First-principles data

| Compound | Symmetry | Case | Method | Remark | Surface energy γ [J/m²] |
|---|---|---|---|---|---|
| rutile HfO2 (100) | No. 136 | 4.8 Å thick film | PBEsol | - | 1.34 |
| 6R-CaSi2 (11-20) | - | 7.7 Å thick film | PET-OMat-S (machine-learned potential) | - | 0.87 |
| PtNiGe2 | P21/m | (010) surface, 3.6 Å film | PBE | doubtful: it includes the strain energy of another functional's geometry | 0.86 |
| CdHgSSe (11-20) | No. 160 | 6.4 Å thick film | PBE+D3 | - | 0.48 |
| TiSi (010) | No. 65 | 4.1 Å thick film | LDA | - | 1.38 |
| ScTlSe2 (11-20) | No. 166 | 5.9 Å thick film | PET-MAD-S 1.6 (machine-learned potential) | - | 0.67 |
| V2MoRu (110) | No. 225 | 8.5 Å thick film | LDA | doubtful: it includes the strain energy of another functional's geometry | 3.22 |
| NiCu2 (001) | No. 71 | 11.2 Å thick film | PET-OMat-S (machine-learned potential) | - | 1.81 |
| CoCuAl2 | Pmn21 | (100) surface, 4.1 Å film | PET-OMat-S (machine-learned potential) | - | 1.37 |
| GaAlAsSb (11-20) | No. 156 | 8.5 Å thick film | SevenNet-0 (machine-learned potential) | - | 0.38 |
| Pt3Au2Ag (010) | No. 38 | 5.5 Å thick film | EAM (force field) | - | 1.69 |
| B2 NiMn (110) | - | 6.1 Å thick film | revPBE | doubtful: it includes the strain energy of another functional's geometry | 1.87 |
| Sc2Pt3Si2 (010) | No. 55 | 4.3 Å thick film | PBE | doubtful: it includes the strain energy of another functional's geometry | 1.86 |
| GaAl2Sb3 (11-20) | No. 156 | 6.6 Å thick film | PBE | - | 0.53 |
| FeNiB | Ima2 | (010) surface, 7.5 Å film | MACE-MPA-0 (machine-learned potential) | - | 3.04 |
| TaWMo (100) | No. 42 | 4.8 Å thick film | r2SCAN | doubtful: it includes the strain energy of another functional's geometry | 3.70 |
| GaAl3As4 (11-20) | No. 160 | 8.0 Å thick film | LDA | - | 0.86 |
| Si2CGe (11-20) | No. 186 | 3.4 Å thick film | PBEsol | - | 0.50 |
| MgCdZnO3 | P3m1 | (11-20) surface, 8.4 Å film | PBE | - | 0.80 |
| CuGaO2 | Pna21 | (100) surface, 8.0 Å film | PBEsol | - | 0.76 |
| Li2CuO2 (010) | No. 71 | 3.7 Å thick film | PBEsol | - | 0.67 |
| Pt2GeSi (100) | No. 31 | 7.3 Å thick film | LDA | doubtful: it includes the strain energy of another functional's geometry | 1.70 |
| RuPdSi4 (11-20) | No. 166 | 6.1 Å thick film | r2SCAN | doubtful: it includes the strain energy of another functional's geometry | 1.29 |
| TiNbRu2 (110) | No. 123 | 8.7 Å thick film | PBEsol | doubtful: it includes the strain energy of another functional's geometry | 2.58 |